Simulation summary

compound & symmetry & functional & result \\
\hline
SnZn$_4$Ag$_3$Ba$_2$ & P$\bar{4}$m2, no. 115 & r2SCAN & electrons per atom (filled shells, Sn 5s) 1.8; band centre from the Fermi level (filled shells, Sn 5s) -7.26 eV; electrons per atom (filled shells, Sn 5p) 3.9; band centre from the Fermi level (filled shells, Sn 5p) -2.46 eV \\
Pt$_4$NiCo$_5$ & Pmmm, no. 47 & r2SCAN & nearest neighbours (Co–Co) 2.34 Å; nearest neighbours (Ni–Pt) 2.52 Å; nearest neighbours (Co–Pt) 2.63 Å \\
Sr3YbMn2O8 & Amm2 & r²SCAN+U & volume 13 Å³ per atom \\
Y2PdAg & P21/m & r2SCAN & permittivity at 633 nm (ε1) -5.2; permittivity at 633 nm (ε2) 12 \\